Compound; Method; Remark; lg(k_rev/s⁻¹) at 300 °C, site-normalised, unit coverages
HCHO_ad → CH2_ad + O_ad on PtSi (011) (Si-terminated, axes b < a < c); harmonic transition-state theory on rev-vdW-DF2; "this method missed its lab check on barriers; the surface itself rearranges"; 5.8